Computed values

r2SCAN+rVV10 predicts that a surface Si atom (bonded to O and 2 C, and to F of the adsorbate; 1.4 Å below the adsorbate-free surface's top heavy atom) beside reacted SiF4 (split into CH3F3Si (with CH3 from the slab, with no bond to the surface) and F (on Si)) on TMS-functionalized α-cristobalite SiO₂(101) with 2.4 O-TMS and 2.4 OH per nm² (coverage = 0.61/nm2) (remark: one of several forms of this termination; other products may be lower) has a length of the Si–O bond of 1.63 Å, a length of the Si–C bond of 1.84 Å and a surface–adsorbate Si–F bond length of 1.62 Å.